First-principles data

Zr<sub>2</sub>Pd<sub>2</sub>Au [#63], (0 0 1) face, 4.9 Å thick film by EAM (force field) -> surface energy 1.30 J/m2
InGaAl4P6 [P3m1], neutral P vacancy (site 6 of 6), 36-atom cell by GGA-PBEsol (remark: doubtful: the moment doesn't fit the electron count, so bands are partly filled on this k-mesh) -> total spin moment m<sub>s</sub> of the cell 0.875 μB, maximum site-projected spin moment 0.073 μB
Rb<sub>4</sub>Cd<sub>4</sub>O<sub>2</sub>SeS<sub>3</sub> [#1] by HSE06 -> theoretical density 4.501 g/cm3, average nearest-neighbor distance 2.496 angstrom, lattice parameter a 6.899 angstrom, lattice parameter b 7.407 angstrom, c-axis lattice parameter 8.434 angstrom, mean bond length at the Se site for 3-fold coordination 2.714 angstrom
CdZn<sub>3</sub>S<sub>2</sub>Te<sub>2</sub> [#8], substitutional gallium on the zinc site (site 6 of 6), substituted fraction x = 1/12 by GGA-PBEsol -> ΔE<sub>sub</sub> 0.85 eV
Pb<sub>2</sub>CGe [#160] by LDA -> electronic density of states near the Fermi level (within about 0.4 eV) 0.207 states/eV per atom
LiNi<sub>2</sub>Si [#225], (1 1 0) face, 9.7 Å thick film by optB88-vdW (remark: doubtful: it includes the strain energy of another functional's geometry) -> surface energy 1.50 J/m2
AgAl5 [P3m1], Cd substituting for Al (site 6 of 10), 1 in 40 by r²SCAN (remark: doubtful: the cell, or its vacuum, may be too small for this result) -> mean distance between the dopant and its 12 nearest neighbours 2.885 angstrom
WIr<sub>8</sub> [#139] by PET-MAD-S 1.6 (machine-learned potential) -> formation energy from the elements -0.13 eV atom⁻¹
pyrite-type PbO<sub>2</sub> by HSE03 -> calculated occupied-unoccupied gap 0.000 eV
ordered WSe<sub>0.5</sub>Te<sub>1.5</sub> [#26], atomically thin sheet, layer count 1 by HSE06 -> calculated lowest direct bandgap 1.596 eV
Ga2Al3BAs6 [Cm], neutral Ga interstitial, 72-atom cell by GGA-PBEsol -> total spin moment m<sub>s</sub> of the cell 1 μB, maximum site-projected spin moment 0.071 μB
Sn<sub>5</sub>S<sub>6</sub> [#12] by GGA-PBEsol -> volume per atom 24.8 A^3/atom
Co<sub>3</sub>NiSe<sub>4</sub>S<sub>4</sub> [#12] by TM -> electronic density of states near the Fermi level (within about 0.4 eV) 0.564 states/eV per atom
Ti2SnS4Te2 [Cm] by M06-SX -> electronic density of states near the Fermi level (within about 0.4 eV) 0.156 states/eV per atom
Bi<sub>2</sub>MoO<sub>6</sub> [#136], substitutional tin on the bismuth site, Sn doping level: 12.5% by rev-vdW-DF2+U (remark: doubtful) -> calculated largest spacing between adjacent energy levels near the Fermi level 0.335 eV [measured: undoped Bi2MoO6 (Pca21): optical gap 2.68 eV (powder, from absorption edge, UV-vis diffuse reflectance)]
SrPd4Ag [F-43m] by r²SCAN -> lattice parameter a 7.620 angstrom
Mg<sub>3</sub>Ga<sub>13</sub> [#38] by HSE06 (remark: doubtful) -> electronic density of states near the Fermi level (within about 0.4 eV) 0.363 states/eV per atom
CaAu<sub>2</sub>AgAl<sub>2</sub> [#164], (11-20) face, 11.1 Å thick film by r²SCAN -> average nearest-neighbor distance 2.688 angstrom, extent of the slab's atomic coordinates along the surface normal 8.916 angstrom, minimum distance between any two atoms 2.535 angstrom
Mo2Ge3 [C2/m], neutral Ge vacancy (site 3 of 3), 30-atom cell, Mo-rich by r²SCAN -> formation enthalpy 2.65 eV
Rb<sub>2</sub>CuF<sub>5</sub> [#123], neutral fluorine vacancy (5-fold site), calculated in a cell of 32 atoms by r2SCAN+D3(BJ)-ATM -> total spin moment m<sub>s</sub> of the cell 1 μB, maximum site-projected spin moment 1.155 μB
Ge<sub>3</sub>Si<sub>2</sub>C [#119] by r²SCAN -> electronic density of states near the Fermi level (within about 0.4 eV) 0.047 states/eV per atom
Ta<sub>8</sub>Pd, (100)-oriented film, roughly 10 Å in thickness, outermost Ta sites occupied by Nb by r²SCAN -> calculated electronic band gap 0.00 eV
Y<sub>3</sub>Zn<sub>2</sub>Ga, (110)-oriented film, roughly 8 Å in thickness, outermost Ga sites occupied by In by r²SCAN -> calculated electronic band gap 0.00 eV
Ni<sub>4</sub>Cu<sub>5</sub> [#139] by PET-OMat-S (machine-learned potential) -> C<sub>44</sub> 102.6 GPa, ν (Hill average) 0.321, longitudinal sound speed in the polycrystalline material 5.400 km/s, S-wave velocity of the polycrystalline material 2.773 km/s, elastic Debye temperature θ<sub>D</sub> 412.6 K
HfZrSn<sub>2</sub>S<sub>8</sub> [#12] by mBJ -> directional harmonic mean hole mass ⟨1/m<sub>h</sub>*⟩⁻¹ 0.928 mₑ
BaZnCr<sub>2</sub>O<sub>8</sub> [#148], neutral barium vacancy, calculated in a cell of 48 atoms by r²SCAN -> total spin moment m<sub>s</sub> of the cell 2 μB, maximum site-projected spin moment 0.129 μB
Fe<sub>3</sub>Co<sub>4</sub> [#139], neutral cobalt on the iron site (site 1 of 2), calculated in a cell of 35 atoms by MS-B86bl -> electronic density of states near the Fermi level (within about 0.4 eV) 0.554 states/eV per atom, spin polarization around the Fermi energy -48.57 %, total spin moment m<sub>s</sub> of the cell 78.3 μB, maximum site-projected spin moment 2.910 μB
HfZrCoSi<sub>2</sub> [#12], neutral cobalt on the hafnium site, calculated in a cell of 30 atoms by HSE06 (remark: doubtful: the cells may be in different spin or electronic states, so their differences needn't come from the stated change) -> electronic density of states near the Fermi level (within about 0.4 eV) 0.306 states/eV per atom
Fe<sub>4</sub>Co<sub>3</sub>PtNi<sub>2</sub> [#38], neutral iron vacancy (site 1 of 4), calculated in a cell of 50 atoms by r²SCAN -> electronic density of states near the Fermi level (within about 0.4 eV) 0.760 states/eV per atom, spin polarization around the Fermi energy -64.38 %, total spin moment m<sub>s</sub> of the cell 88.68 μB, maximum site-projected spin moment 2.982 μB
SnGeSe3 [P21/c], neutral Ge vacancy, 40-atom cell, from the pure elements by SevenNet-0 (machine-learned potential) (remark: doubtful: it includes the strain energy of another functional's geometry) -> formation enthalpy 1.69 eV
Ta<sub>4</sub>Co<sub>5</sub>, (100)-oriented film, thickness ≈ 12 Å, indexed as {110} in the underlying cubic cell, Ni substituted for the outermost Co by r²SCAN -> electronic density of states near the Fermi level (within about 0.2 eV) 1.048 states/eV per atom
Ti<sub>2</sub>Pd, (101)-oriented film, roughly 12 Å in thickness, outermost Ti sites occupied by Bi by HSE06 -> electron work function 4.44 eV